Computed values

(110)-oriented tetragonal Ba1 Ca4 Cu2 N4 surface [P4/ncc], terminated by a half-occupied layer of Ba, with CuN2 beneath, from the bulk band edges / HSE06 / ionisation energy: 2.45 eV
(111)-oriented cubic La1 Ni1 Sb1 surface [F-43m], La-terminated, with Ni beneath, from the bulk band edges / r2SCAN / ionisation energy: 2.58 eV
Ba2MgGe2O7 [P-421m], (101) surface, ending in O (out of GeO) over Ba, 2 O, Ge (out of GeO) and MgO, from the bulk band edges / r2SCAN / ionisation energy: 6.09 eV
(110)-oriented orthorhombic Mg1 O5 Se2 surface [Pbcn], O-terminated, with Mg beneath, from the bulk band edges / HSE06 / ionisation energy: 7.12 eV
BaNi2S4 [P21/m], (010) surface, ending in half a plane of NiS2 over BaNiS2, from the bulk band edges / HSE06 / ionisation energy: 5.99 eV
(201)-oriented monoclinic Al4 O7 Zn1 surface [C2/c], Al-terminated, with O, Al and 2 O beneath, from the bulk band edges / r2SCAN / ionisation energy: 7.58 eV
(0001)-oriented rhombohedral Bi1 Si1 Te3 surface [R-3], terminated by 3 Te, with Si beneath, from the bulk band edges / r2SCAN+rVV10 / ionisation energy: 5.03 eV
NaY(PO4)F [C2/m], (001) surface, ending in half a plane of Na2O2 over PO, from the bulk band edges / r2SCAN / ionisation energy: 6.92 eV
(110)-oriented cubic Hg3 Mg1 Se4 surface [P-43m], MgHgSe2-terminated, with Hg2Se2 beneath, from the bulk band edges / r2SCAN+rVV10 / ionisation energy: 5.70 eV
Ag2GeSeS2 [Cmc21], (110) surface, ending in GeSeS over Ag, from the bulk band edges / r2SCAN / ionisation energy: 5.75 eV
(012)-oriented monoclinic C9H10AgNO2 surface [P21], terminated by H (out of CNH3), with H, C (out of CH2), C, 2 H, H (out of CH4), C, OH, ONH, a half-occupied layer of C, Ag2C2 (out of Ag2C3H2), C2O, CH, CNH2 (out of CNH3) and 2 H beneath, from the bulk band edges / r2SCAN+rVV10 / ionisation energy: 5.22 eV
Cs2IrCl6 [Fm-3m], (110) surface, ending in 2 Cl over Cs2IrCl2, from the bulk band edges / HSE06 / ionisation energy: 7.14 eV
(001)-oriented tetragonal Cd1 Ge2 Mg1 P4 surface [I-4], terminated by a half-occupied layer of P, with CdGe beneath, from the bulk band edges / HSE06 / ionisation energy: 5.90 eV
(11-1)-oriented monoclinic Ca1 Mg5 Se6 surface [C2/m], Se-terminated, with 2 Mg beneath, from the bulk band edges / HSE06 / ionisation energy: 6.30 eV
(010)-oriented monoclinic S1 Te1 Zn2 surface [Cm], S1 Te1 Zn2-terminated, with S1 Te1 Zn2 beneath, from the bulk band edges / r2SCAN / ionisation energy: 5.39 eV
(110)-oriented orthorhombic Ba2 F6 Zn1 surface [Cmce], F-terminated, with Ba beneath, from the bulk band edges / r2SCAN / ionisation energy: 6.49 eV
(01-12)-oriented dolomite-type MgSn(BO3)2 surface, terminated by a half-occupied layer of B2O2, with 2 O beneath, from the bulk band edges / r2SCAN / ionisation energy: 8.60 eV
(11-24)-oriented NiAs-type MgTe surface [P63/mmc], MgTe-terminated, with MgTe beneath, from the bulk band edges / HSE06 / ionisation energy: 5.18 eV
molysite (FeCl3) [R-3], (0001) surface, ending in 3 Cl over 2 Fe, from the bulk band edges / r2SCAN+U+rVV10 / ionisation energy: 8.04 eV
triclinic CuWO4 [P-1], (101) surface, ending in O over O, from the bulk band edges / HSE06 / ionisation energy: 9.38 eV
(-112)-oriented triclinic Ge8 S1 Se7 surface [P-1], Se3S-terminated, with 4 Se beneath, from the bulk band edges / HSE06 / ionisation energy: 5.44 eV
(100)-oriented orthorhombic C1 N4 Sr4 surface [Pnma], Sr-terminated, with N, N and Sr beneath, from the bulk band edges / HSE06 (remark: The ionisation energy lies outside the usual range, so it may be wrong) / ionisation energy: 1.96 eV
(100)-oriented monoclinic Cr1 O7 P2 Sr1 surface [P21/c], Sr-terminated, with O beneath, from the bulk band edges / r2SCAN+U / ionisation energy: 3.19 eV
Ca3Si2P4 [P21/c], (10-1) surface, ending in Si over SiP, from the bulk band edges / HSE06 / ionisation energy: 4.45 eV